Calculated properties

ωB97X-D3(BJ) predicts that the reactant complex of the gas-phase protolysis Cu(P(CH3)3)(acac) + HCl → Cu(P(CH3)3)Cl + Hacac (singlet; Hacac: acetylacetone (enol), acac: acetylacetonate) has a d(H–O) for the bond formed by the reaction of 1.20 angstrom and a MBO of the H–O bond that forms in the reaction of 0.44.
ωB97X-D3(BJ) predicts that the reactant complex of the gas-phase protolysis MoO2(acac)2 + HN(CH3)2 → MoO2(N(CH3)2)(acac) + Hacac (singlet; Hacac: acetylacetone (enol), acac: acetylacetonate) has a d(H–O) for the bond formed by the reaction of 1.84 angstrom and a MBO of the H–O bond that forms in the reaction of 0.09.
ωB97X-D3(BJ) predicts that the transition state of the gas-phase protolysis Ir(acac)(cod) + HCOOH → Ir(HCOO)(cod) + Hacac (singlet path; Hacac: acetylacetone (enol), acac: acetylacetonate, cod: 1,5-cyclooctadiene) has a bond-forming H···O distance of 1.26 angstrom and a MBO(H···O) for the bond being formed of 0.44.
ωB97X-D3(BJ) gives the reactant complex of the gas-phase protolysis Rh(acac)(cod) + CH3CH(CH3)OH → Rh(CH3CH(CH3)O)(cod) + Hacac (singlet; Hacac: acetylacetone (enol), acac: acetylacetonate, cod: 1,5-cyclooctadiene) a d(H–O) for the bond formed by the reaction of 1.96 angstrom and a MBO of the H–O bond that forms in the reaction of 0.04.
ωB97X-D3(BJ) gives an intermediate of the gas-phase silylation Ir(acac)(cod) + SiHCl3 → Ir(SiCl3)(cod) + Hacac (singlet, whose only reacting bonds are the old Ir-O and the new Ir-Si; Hacac: acetylacetone (enol), acac: acetylacetonate, cod: 1,5-cyclooctadiene) a d(H–O) for the bond formed by the reaction of 2.46 angstrom and a MBO of the H–O bond that forms in the reaction of 0.00.
ωB97X-D3(BJ) predicts that the reactant complex of the gas-phase protolysis Al(CH3CH(CH3)O)(CH3)2 + PH3 → Al(CH3)2(PH2) + CH3CH(CH3)OH (multiplicity = 1) has a d(H–O) for the bond formed by the reaction of 3.31 angstrom and a MBO of the H–O bond that forms in the reaction of 0.00.
ωB97X-D3(BJ) gives the transition state of the gas-phase protolysis Ru(acac)2(CO)2 + N2H4 → Ru(NH2NH)(acac)(CO)2 + Hacac (singlet path; Hacac: acetylacetone (enol), acac: acetylacetonate) a bond-forming H···O distance of 0.99 angstrom and a MBO(H···O) for the bond being formed of 0.87.
ωB97X-D3(BJ) gives the activated complex in the gas-phase protolytic reaction between Hf(CH₃O)₂(OH)₂ and H₂O that yields Hf(CH₃O)(OH)₃ and CH₃OH (singlet reaction channel) a bond-forming H···O distance of 1.17 angstrom and a MBO(H···O) for the bond being formed of 0.51.
ωB97X-D3(BJ) gives the transition state of the gas-phase silylation Ir(hfac)(CO)2 + SiH4 → Ir(SiH3)(CO)2 + Hhfac (singlet path, step 2 of 2; Hhfac: hexafluoroacetylacetone (enol), hfac: hexafluoroacetylacetonate) a d(H–O) for the bond formed by the reaction of 1.48 angstrom and a MBO of the H–O bond that forms in the reaction of 0.14.
r2SCAN meta-GGA predicts that the H-O pair (interstitial H and interstitial O) in Ru in P6₃/mmc (supercell with 96 lattice sites) has a distance between the hydrogen and oxygen atoms in the most energetically favorable arrangement found of 4.14 angstrom.